Computed values

* Si0.5Ge0.5(100)-(2×1), with one H on each dimer atom, C atom (bonded to 2 N, and to Si of the surface) of intact adsorbed 1,3-dimethylimidazol-2-ylidene, coverage 0.82 per nm²: PBEsol ΔSCF on r2SCAN+rVV10 geometries (remark: one random arrangement of the alloy; at best metastable, as a reacted form is lower; a bond of the surface opens; less sure, as electrons probably drifted into a level that the hole pulls down) BE(C 1s) relative to E_vac of the surface prior to adsorption (single-line experimental calibration) 291.73 eV
* SnH2Br2⁺ → Br⁺ + SnH2Br in the gas phase: ωB97M-V//ωB97X-D3(BJ) (remark: not checked against measurements) dissociation energy (T = 0 K) 5.03 eV